HISS gives AlB2 in P6/mmm (+1% uniaxial strain along [0001], other dimensions held) a lowest optical phonon frequency at Γ (imaginary shown as negative) of 304.3 1/cm. DFT-LDA gives ScRhPtIn in I-4m2 a volume of 16.1 Å³ per atom. DFT (PBEsol) gives BeZn3S2Se2 in Cmm2 ((001) in-plane biaxial strain of -1%) (remark: without LO-TO splitting) a highest phonon wavenumber at q = 0 (without LO–TO splitting) of 493 1/cm. DFT (PBEsol) predicts that Ta3Ir6Cu2Au in Immm has a bulk modulus B_0 of 293 GPa. r2SCANh predicts that KZnP in P63/mmc has a calculated VBM–CBM gap of 1.86 eV. HSE06 hybrid DFT predicts that FrNa2TaO4 in I-42m has a calculated direct band gap of 4.848 eV. HISS gives ordered MoS0.5Se0.5Te in R3m a calculated direct band gap of 1.173 eV. PET-MAD-S 1.6 (machine-learned potential) predicts that ordered In0.25Ga0.75As0.5Sb0.5 in R3m (using the InAl3As2Sb2 cell parameters) has a lowest optical phonon frequency at Γ (imaginary shown as negative) of 39.81 1/cm. LAK gives GaVO4 in F-43m (remark: doubtful) a m_h* (harmonic average over directions) of 2.911 m_0. rVV10 predicts that silicon ditelluride in Ibam (+1.5% equibiaxial strain in (001), other strain components zero) has a calculated VBM–CBM gap of 0.00 eV. r2SCAN meta-GGA predicts that CaIrSn in P4/nmm (at p = 1.5 GPa) has a ΔV/V of -1.978 %. DD-RSH-CAM gives BaZnO2 in Cmcm a calculated VBM–CBM gap of 5.08 eV. As measured, unstrained CdSe (P63mc) has a band gap of 1.74 eV (300 K). HSE06 hybrid DFT predicts that wurtzite cadmium(II) selenide ((10-10) in-plane biaxial strain of +2%) has a calculated VBM–CBM gap of 1.37 eV. DFT (PBEsol) gives BaLa2Fe in R3m a volume of 33.5 Å³ per atom. r2SCAN+SOC gives BaMg4Sn2Si in P4/mmm a calculated VBM–CBM gap of 0.00 eV. Experimentally, CoAs2 (P21/c) has a band gap of 0.35 eV (thermal gap, approximate). r2SCAN meta-GGA gives clinosafflorite (cobalt diarsenide) a calculated VBM–CBM gap of 0.24 eV. HSE06 hybrid DFT gives YAuCuSi2 in I-4m2 an E_f of -0.64 eV/atom. GFN1-xTB (tight binding) predicts that Cu2ZnBr4 in P-42m (at 4.5 GPa) (remark: doubtful: it relaxed to a cell whose proportions differ from the given one's by over 8%; without LO-TO splitting) has a highest phonon wavenumber at q = 0 (without LO–TO splitting) of 228 1/cm. OFR2 gives orthorhombic PtSi in Pnma a N(E) within ~0.4 eV of E_F of 0.240 states/eV per atom. DFT (PBEsol) gives YZn2Al2 in I4/mmm a bulk modulus B_0 of 89 GPa. WC predicts that CaNiSi2 in R3m has a volume of 17.6 Å³ per atom. r2SCAN+D3(BJ) gives AgNCO in P21/m (+2% biaxial strain in the (001) plane) a calculated direct band gap of 3.461 eV. DFT (PBEsol) gives calcium metaplumbate in R-3 (using the CaSnO3 cell parameters) a static dielectric constant κ of 11.4. HSE03 gives Mg2OsRuO8 in P2 a volume of 10.8 Å³ per atom.